Simulation summary

formula  symmetry  functional  result
rhombohedral YAg3Te3  R-3  r2SCAN+rVV10  electron effective mass in the ab plane 0.70 mₑ; electron effective mass along c 0.19 mₑ
monoclinic K2YBiTe4  P2/m  r2SCAN+rVV10  effective electron mass in the b direction 0.16 mₑ; m_e* at 4° from a 0.33 mₑ; electron m* at 4° relative to the a–b plane normal 0.81 mₑ
monoclinic Li3TbEr2Se6  C2/m  r²SCAN  electron effective mass m_e* along the a direction 0.40 mₑ; effective electron mass in the b direction 0.41 mₑ; effective electron mass along c* 0.54 mₑ
triclinic C12H10Cl2HgN2  P-1  r2SCAN+rVV10  electron mass 4° off the [011] direction 1.1 mₑ; effective mass of electrons at an angle of 4° to the normal of the (100) plane 2.8 mₑ; electron mass 8° off the [01−1] direction 33 mₑ
tetragonal Be5Te3Se2  I-4m2  r²SCAN  electron effective mass in the ab plane 0.30 mₑ; electron effective mass along c 3.9 mₑ
triclinic C12H14N10O  P-1  r2SCAN+rVV10  conduction-band effective mass at 2° to the b direction 1.7 mₑ; electron mass 8° off the [10−1] direction 9.1 mₑ; electron mass 26° off the [111] direction 16 mₑ
trigonal Y3Ga5SiO14  P3  r²SCAN  electron effective mass in the ab plane 0.41 mₑ; electron effective mass along c 0.40 mₑ
NpPu4O10  I4/m  r²SCAN  electron effective mass in the ab plane 5.3 mₑ; electron effective mass along c 32 mₑ
tetragonal Ca4SnS5  I4  r²SCAN  electron effective mass in the ab plane 0.51 mₑ; electron effective mass along c 0.42 mₑ
monoclinic K3Sc2UTe6  C2/m  r2SCAN+rVV10  effective electron mass in the b direction 0.62 mₑ; m_e* at 9° from a 0.64 mₑ; electron m* at 9° relative to the a–b plane normal 1.1 mₑ
orthorhombic NaBaNdSi3O9  P212121  r²SCAN  electron effective mass m_e* along the a direction 0.46 mₑ; electron effective mass along c 0.47 mₑ; effective electron mass in the b direction 0.47 mₑ
BaTi2(P2O7)2  C2/c  r2SCAN+U  electron effective mass along c 2.1 mₑ